(111)-oriented copper with 1.5 × 10¹⁴ bromine atoms/cm² added to its bare surface, recoil ejection of CuBr from the surface, kick along the outward normal to the group CuBr as a whole with ligands that it shared with its neighbours, which has 9 Cu-Cu and 2 Br-Cu bonds to the surface and whose Cu lies 2.02 Å below the highest atom, 0.66 nm² cell at 0 K, one trajectory after a recoil of 5.29 eV | r2SCAN molecular dynamics | outward normal displacement Δz of CuBr at 21.85 fs 0.570 Å | outward normal displacement Δz of CuBr at 43.33 fs 1.08 Å | outward normal displacement Δz of CuBr at 65.67 fs 1.56 Å | outward normal displacement Δz of CuBr at 90.84 fs 2.03 Å | outward normal displacement Δz of CuBr at 120.77 fs 2.5 Å | outward normal displacement Δz of CuBr at 163.38 fs 3.04 Å